Calculated properties

According to rev-vdW-DF2, C2H5 on Ru(0001) with 1.3 dmpd nm⁻² preadsorbed (1.59 nm² cell, dmpd: 2,4-dimethylpentadienyl) (remark: this method missed its lab check on clean surfaces; the clean surface's cell may differ in width) has a change in adsorption energy from the clean surface (positive if weaker) of 0.17 eV.
At the optB88-vdW//rev-vdW-DF2 level, C2H5 adsorbed on Ir(111) precovered with 1.9 (EtCp) per nm² (1.61 nm² cell) (remark: the same calculation in rev-vdW-DF2 missed its lab check on clean surfaces; the clean surface's cell may differ in width) shows a change in adsorption energy from the clean surface (positive if weaker) of -0.04 eV.